DFT results

Sc7TiN8 (Fm-3m), spin-orbit: if heavy | r2SCAN meta-GGA | resistivity at 300 K of a square wire 8 nm wide in r2SCAN, with any correction for spin-orbit coupling: 41.8 μΩ cm
CoRhGa6 (Cmmm), spin-orbit: if heavy | r2SCAN meta-GGA | resistivity at 300 K of a square wire 8 nm wide in r2SCAN, with any correction for spin-orbit coupling: 146.8 μΩ cm
Sc4As3Se (Cmmm) | r2SCAN meta-GGA | resistivity at 300 K of a square wire 8 nm wide in r2SCAN, with any correction for spin-orbit coupling: 32.3 μΩ cm | Drude lifetime of the electrons at 300 K in r2SCAN, with any correction for spin-orbit coupling: 20.3 fs | phonon-limited resistivity at 77 K by Ziman's formula in r2SCAN, with any correction for spin-orbit coupling: 1.69 μΩ cm | plasma energy in r2SCAN, with any correction for spin-orbit coupling: 3.83 eV | rise of the phonon-limited resistivity with temperature at 300 K in r2SCAN, with any correction for spin-orbit coupling: 0.386 % per K | ratio of the highest to the lowest resistivity by direction in r2SCAN, with any correction for spin-orbit coupling: 1.02
MgAg7 (Fm-3m), spin-orbit: if heavy | r2SCAN meta-GGA | resistivity at 300 K of a square wire 8 nm wide in r2SCAN, with any correction for spin-orbit coupling: 13.6 μΩ cm
LiTi2CO2 (P-3m1), spin-orbit: if heavy | r2SCAN meta-GGA | resistivity at 300 K of a square wire 8 nm wide in r2SCAN, with any correction for spin-orbit coupling: 24.6 μΩ cm
KBeZn12 (Fm-3c), spin-orbit: if heavy | r2SCAN meta-GGA | resistivity at 300 K of a square wire 8 nm wide in r2SCAN, with any correction for spin-orbit coupling: 52.5 μΩ cm
Y2N (R-3m) | r2SCAN meta-GGA | resistivity at 300 K of a square wire 8 nm wide in r2SCAN, with any correction for spin-orbit coupling: 47.2 μΩ cm | Drude lifetime of the electrons at 300 K in r2SCAN, with any correction for spin-orbit coupling: 9.1 fs | phonon-limited resistivity at 77 K by Ziman's formula in r2SCAN, with any correction for spin-orbit coupling: 5.23 μΩ cm | plasma energy in r2SCAN, with any correction for spin-orbit coupling: 3.43 eV | rise of the phonon-limited resistivity with temperature at 300 K in r2SCAN, with any correction for spin-orbit coupling: 0.393 % per K | ratio of the highest to the lowest resistivity by direction: 3.51
Li8NiPd3Si4 (P-43m), spin-orbit: if heavy | r2SCAN meta-GGA | resistivity at 300 K of a square wire 8 nm wide in r2SCAN, with any correction for spin-orbit coupling: 25.3 μΩ cm
Zr5Al3C (P63/mcm) | r2SCAN meta-GGA | resistivity at 300 K of a square wire 8 nm wide in r2SCAN, with any correction for spin-orbit coupling: 52.2 μΩ cm | Drude lifetime of the electrons at 300 K in r2SCAN, with any correction for spin-orbit coupling: 3.9 fs | phonon-limited resistivity at 77 K by Ziman's formula in r2SCAN, with any correction for spin-orbit coupling: 21.26 μΩ cm | plasma energy in r2SCAN, with any correction for spin-orbit coupling: 3.49 eV | rise of the phonon-limited resistivity with temperature at 300 K: 0.351 % per K | ratio of the highest to the lowest resistivity by direction in r2SCAN, with any correction for spin-orbit coupling: 5.69
Sc3Ti4Ge2N10 (R-3m) | r2SCAN meta-GGA | resistivity at 300 K of a square wire 8 nm wide in r2SCAN, with any correction for spin-orbit coupling: 36.7 μΩ cm | Drude lifetime of the electrons at 300 K in r2SCAN, with any correction for spin-orbit coupling: 9.3 fs | phonon-limited resistivity at 77 K by Ziman's formula in r2SCAN, with any correction for spin-orbit coupling: 2.32 μΩ cm | plasma energy in r2SCAN, with any correction for spin-orbit coupling: 3.58 eV | rise of the phonon-limited resistivity with temperature at 300 K: 0.481 % per K | ratio of the highest to the lowest resistivity by direction in r2SCAN, with any correction for spin-orbit coupling: 437.82
Li5Cu2Si2 (P-3m1), spin-orbit: if heavy | r2SCAN meta-GGA | resistivity at 300 K of a square wire 8 nm wide in r2SCAN, with any correction for spin-orbit coupling: 18.4 μΩ cm
CaCu2Si2 (I4/mmm), spin-orbit: if heavy | r2SCAN meta-GGA | resistivity at 300 K of a square wire 8 nm wide in r2SCAN, with any correction for spin-orbit coupling: 17.4 μΩ cm
Li5Ga2Al2 (P-3m1), spin-orbit: if heavy | r2SCAN meta-GGA | resistivity at 300 K of a square wire 8 nm wide in r2SCAN, with any correction for spin-orbit coupling: 30.8 μΩ cm
BaC7 (Cmmm), spin-orbit: if heavy | r2SCAN meta-GGA | resistivity at 300 K of a square wire 8 nm wide in r2SCAN, with any correction for spin-orbit coupling: 21.3 μΩ cm
Ti2NbB6 (P6/mmm), spin-orbit: if heavy | r2SCAN meta-GGA | resistivity at 300 K of a square wire 8 nm wide in r2SCAN, with any correction for spin-orbit coupling: 17.4 μΩ cm
Cu6AlSi (Pmm2), spin-orbit: if heavy | r2SCAN meta-GGA | resistivity at 300 K of a square wire 8 nm wide in r2SCAN, with any correction for spin-orbit coupling: 12.0 μΩ cm
Nb2AsSe (P-6m2), spin-orbit: if heavy | r2SCAN meta-GGA | resistivity at 300 K of a square wire 8 nm wide in r2SCAN, with any correction for spin-orbit coupling: 21.6 μΩ cm
Rh8ZnGeSi2 (Pm), spin-orbit: if heavy | r2SCAN meta-GGA | resistivity at 300 K of a square wire 8 nm wide in r2SCAN, with any correction for spin-orbit coupling: 67.6 μΩ cm
Zr2MoN2 (P4/nmm), spin-orbit: if heavy | r2SCAN meta-GGA | resistivity at 300 K of a square wire 8 nm wide in r2SCAN, with any correction for spin-orbit coupling: 24.7 μΩ cm
Sc2Mo7C9 (P-6m2), spin-orbit: if heavy | r2SCAN meta-GGA | resistivity at 300 K of a square wire 8 nm wide in r2SCAN, with any correction for spin-orbit coupling: 43.1 μΩ cm
RhCuSi (Pnma), spin-orbit: if heavy | r2SCAN meta-GGA | resistivity at 300 K of a square wire 8 nm wide in r2SCAN, with any correction for spin-orbit coupling: 30.1 μΩ cm
CoNi2Si6 (Cmcm), spin-orbit: if heavy | r2SCAN meta-GGA | resistivity at 300 K of a square wire 8 nm wide in r2SCAN, with any correction for spin-orbit coupling: 24.9 μΩ cm
Mg3B5C (P-62m), spin-orbit: if heavy | r2SCAN meta-GGA | resistivity at 300 K of a square wire 8 nm wide in r2SCAN, with any correction for spin-orbit coupling: 19.5 μΩ cm
ZrTi4C5 (C2/m) | r2SCAN meta-GGA | resistivity at 300 K of a square wire 8 nm wide in r2SCAN, with any correction for spin-orbit coupling: 45.5 μΩ cm | Drude lifetime of the electrons at 300 K in r2SCAN, with any correction for spin-orbit coupling: 24.6 fs | phonon-limited resistivity at 77 K by Ziman's formula in r2SCAN, with any correction for spin-orbit coupling: 0.59 μΩ cm | plasma energy in r2SCAN, with any correction for spin-orbit coupling: 3.66 eV | rise of the phonon-limited resistivity with temperature at 300 K: 0.529 % per K | ratio of the highest to the lowest resistivity by direction in r2SCAN, with any correction for spin-orbit coupling: 1.07
Zr3BeB5 (R32), spin-orbit: if heavy | r2SCAN meta-GGA | resistivity at 300 K of a square wire 8 nm wide in r2SCAN, with any correction for spin-orbit coupling: 22.4 μΩ cm
Sc3B3N (Cmcm), spin-orbit: if heavy | r2SCAN meta-GGA | resistivity at 300 K of a square wire 8 nm wide in r2SCAN, with any correction for spin-orbit coupling: 23.4 μΩ cm
AlB2 (P6/mmm), spin-orbit: if heavy | r2SCAN meta-GGA | resistivity at 300 K of a square wire 8 nm wide in r2SCAN, with any correction for spin-orbit coupling: 12.4 μΩ cm
NiZnAl4 (P4/mcc), spin-orbit: if heavy | r2SCAN meta-GGA | resistivity at 300 K of a square wire 8 nm wide in r2SCAN, with any correction for spin-orbit coupling: 21.7 μΩ cm
ZrTiN2 (R-3m), spin-orbit: if heavy | r2SCAN meta-GGA | resistivity at 300 K of a square wire 8 nm wide in r2SCAN, with any correction for spin-orbit coupling: 27.9 μΩ cm
Ru2Si (Pnma) | r2SCAN meta-GGA | resistivity at 300 K of a square wire 8 nm wide in r2SCAN, with any correction for spin-orbit coupling: 35.0 μΩ cm | Drude lifetime of the electrons at 300 K in r2SCAN, with any correction for spin-orbit coupling: 9.4 fs | phonon-limited resistivity at 77 K by Ziman's formula in r2SCAN, with any correction for spin-orbit coupling: 5.24 μΩ cm | plasma energy in r2SCAN, with any correction for spin-orbit coupling: 3.64 eV | rise of the phonon-limited resistivity with temperature at 300 K in r2SCAN, with any correction for spin-orbit coupling: 0.376 % per K | ratio of the highest to the lowest resistivity by direction in r2SCAN, with any correction for spin-orbit coupling: 2.19
Sc2BeSi3 (P6/mmm), spin-orbit: if heavy | r2SCAN meta-GGA | resistivity at 300 K of a square wire 8 nm wide in r2SCAN, with any correction for spin-orbit coupling: 47.5 μΩ cm
Mo7N6 (R-3m), spin-orbit: if heavy | r2SCAN meta-GGA | resistivity at 300 K of a square wire 8 nm wide in r2SCAN, with any correction for spin-orbit coupling: 33.7 μΩ cm